According to DFT-r2SCAN, cubic Ag₂ZnZr [Fm3̄m, cubic] has a magnetization M of 0.00 Bohr magnetons per atom.
According to DFT-r2SCAN, rhombohedral BrN₃Rb₂ [R3̄m, rhombohedral] (window: 80 400) has a position of the strongest Raman peak between 80 and 400 cm⁻¹ of 113 1/cm, a Raman scattering efficiency of the strongest peak in the 80–400 cm⁻¹ range of 372.1 10⁻⁹ per cm and steradian, a differential Raman cross-section per unit volume summed over all non-LO lines between 80 and 400 cm⁻¹ of 375.9 10⁻⁹ per cm and steradian, a contribution of the strongest Raman mode between 80 and 400 cm⁻¹ to the total peak area above 50 cm⁻¹ (without longitudinal optical modes) of 92 % and an ω_max(Γ) without LO-TO splitting of 2144 1/cm.
At the DFT-r2SCAN level, rhombohedral C₂CsInO₆ [R3̄c, rhombohedral] shows a theoretical density of 4.02 g/cm³ and a cohesive energy of the solid of 5.27 eV atom⁻¹.
At the DFT-PBE level, tetragonal Os₂Zr [I4/mmm, tetragonal] shows a formation energy from the elements of 0.18 eV atom⁻¹.
According to G0W0 from r²SCAN, trigonal CaGaHSn [P3m1, trigonal] (start: r²SCAN) has a G0W0-corrected r2SCAN minimum direct band gap of 1.65 eV.
According to r²SCAN+rVV10, averaged at 300 K, tetragonal Bi₃ClO₂S₂ [P4/nmm, tetragonal] has a mean hole effective mass mh* of 0.20 m₀.
According to DFT-r2SCAN, orthorhombic PbSr₂ [Pnma, orthorhombic] has a magnetization M of 0.00 Bohr magnetons per atom.
At the DFT-r2SCAN level, Cs2YInF6 [Fm-3m] shows a theoretical direct gap Eg^dir of 4.39 eV.